DFT results

| compound | symmetry | case | functional | result |
|---|---|---|---|---|
| Ga$_{2}$NAs | Pmc2$_{1}$, orthorhombic | v$_{\mathrm{Ga}}^{×}$ center (site 2 of 2), 32-site supercell | HSE06 hybrid DFT | average DOS within approximately ±0.4 eV of the Fermi level 0.151 states/eV per atom |
| ScAl2N3 | Cm | Y substituting for Sc (site 2 of 2), 1 in 6 | CAM-B3LYP | computed widest band gap in the vicinity of the Fermi level 7.844 eV; computed energy gap between occupied and unoccupied states 7.844 eV |
| NbPdSi | Pnma | (110) surface, 6.5 Å film | PET-OMAD-S (machine-learned potential) | surface energy γ 2.36 J m⁻² |
| CaMo6S8 | R-3 | P substituting for S (next to 1 Ca and 3 Mo), 1 in 16 | DFT-LDA | average DOS within approximately ±0.4 eV of the Fermi level 0.540 states/eV per atom |
| CrRh$_{3}$ | P$\bar{6}$m2, hexagonal | (11$\bar{2}$0)-oriented surface, 8.0 Å slab | r2SCAN meta-GGA | surface energy γ 2.79 J m⁻² |
| TaMoS$_{3}$Se | P$\bar{3}$m1, trigonal | v$_{\mathrm{Mo}}^{×}$ center, 36-site supercell | optB88-vdW | average DOS within approximately ±0.4 eV of the Fermi level 0.385 states/eV per atom |
| titanite-type CaGe$_{2}$O$_{5}$ | C2/c, monoclinic | Ga$_{\mathrm{Ge}}$ center (6-fold site), 1 out of 8 | GGA-PBEsol | computed energy gap between occupied and unoccupied states 0.000 eV |
| Ca$_{3}$MnCo$_{2}$Ru$_{3}$P$_{6}$ | F222, orthorhombic | - | PET-OMat-S (machine-learned potential) | shear modulus (VRH average) 67.91 GPa; Hill-averaged Young's modulus 159.2 GPa; ω$_{max}$(Γ) of the simulation cell 421.7 cm^-1; ΔE$_{mix}$ vs. I$\bar{4}$m2 CaMnRuP$_{2}$ and I$\bar{4}$m2 CaCoRuP$_{2}$ -8.407 meV atom⁻¹; ν (Hill average) 0.172; longitudinal sound speed in the polycrystalline material 5.536 km s⁻¹ |